At the DFT-PBE level, MgZnSe₂ (P3m1) (+0.8% (0001) biaxial strain) shows an energy relative to the unstrained structure of 0.834 meV/atom and a half-trace of the in-plane stress tensor (compression negative) of 0.727 GPa.
At the RPBE level, WSiC2 (R3m) shows an electronic density of states near the Fermi level (within about 0.2 eV) of 0.409 states/eV per atom and a mean magnitude of the group velocity on the Fermi surface of 3.319 10⁵ m/s.
At the MS2 level, CdMn3Te4 (P-3m1) (at 1.5 GPa) shows a magnetic moment of 0.62 μB/atom.
According to PET-MAD-S 1.6 (machine-learned potential), InGaAlP₃ (P3m1) has a mean atomic volume of 22.1 Å³/atom.
At the DFT (r2SCAN) level, HfSSe (P3m1) (strained +2.25% in shear between [11̄00] and [0001]) shows a computed minimum direct energy gap of 1.871 eV.
According to rev-vdW-DF2, Ga₄Se₃S (P3m1) (-1.5% (0001) biaxial strain) has a conduction-band effective mass of 0.17 mₑ.
According to DFT-PBEsol, MgZn₂Te₃ (P3m1) has a computed minimum direct energy gap of 1.335 eV.
At the DFT-PBE level, scheelite-type sodium lanthanum double tungstate (I4̄) (ε_[001] = +1%, uniaxial) shows a mean atomic volume of 14.4 Å³/atom.